Simulation summary

With GGA-PBEsol, we obtain for MoFe [Cmme] a lattice constant a of 3.103 Å, a lattice constant b of 4.169 Å, a lattice constant c of 8.206 Å, a density of 9.498 g/cm³, a mean distance to the nearest neighbour of 2.486 Å and a shortest distance between two atoms of 2.407 Å. In experiments on MoFe (P42/mnm), the density is 9 g/cm³.
Calculations on MnFe [Pm-3m] with MACE-MPA-0 (machine-learned potential) yield a formation energy of 0.1 eV/atom.
Calculations on SnPbSi4C5Ge [Cm] with PET-OMat-S (machine-learned potential) yield a transverse speed of sound in a polycrystal of 4.135 km/s and an elastic Debye temperature of 564.1 K.
Calculations on SrPbTi2O6 [Fm-3m] with SevenNet-0+D3(BJ) (machine-learned potential) yield a formation energy of -2.8 eV/atom.
Calculations on a neutral Hg vacancy (VHg) (site 1 of 3) in CdHg3Zn2Te6 [P3m1] (36-atom cell, from the pure elements) with AM05 (remark: doubtful: it includes the strain energy of another functional's geometry) yield a formation energy of 1.3 eV.
Calculations on AlCu [R-3m] with GGA-PBEsol yield a density of states within about 0.4 eV of the Fermi level of 0.336 states/eV per atom.
Calculations on N-site C (CN) (site 1 of 6) in In2Ga3YN6 [P3m1] (5.56% C) with GGA-PBEsol yield a lattice constant a of 3.391 Å, a lattice constant c of 16.68 Å, a mean distance from the doped site to its 4 nearest neighbours of 2.082 Å and a change in volume per atom of 0.467 %.
Calculations on PdNiBi2 [P-3m1] with GGA-PBE yield a density of states within about 0.2 eV of the Fermi level of 0.603 states/eV per atom, a mean Fermi velocity of 6.416 10⁵ m/s, a shear modulus (Hill average) of 29.38 GPa, a Young's modulus (Hill average) of 79.55 GPa, an elastic constant C11 of 122.5 GPa and an elastic constant C12 of 71.01 GPa.
Calculations on C-site Cl (ClC) (next to 1 Nb and 5 Ti) in Ti7NbC4 [R3m] (12.5% Cl) with PW91 yield a density of states within about 0.4 eV of the Fermi level of 0.747 states/eV per atom.
With optB88-vdW, we obtain for Sn4Ge4Te9S3 [P1] a mean electron effective mass of 0.32 m_e.
With GGA-PBE, we obtain for a neutral O vacancy (VO) (9-fold site) in SrCeO3 [P3m1] (45-atom cell) a mean outward shift of the defect site's first shell of neighbours of -0.148 Å and a largest shift of a host atom of 0.769 Å.
Calculations on a 2D sheet of 3R-MoS2 [R3m] (1 layer) with LDA yield a mean electron effective mass of 0.43 m_e.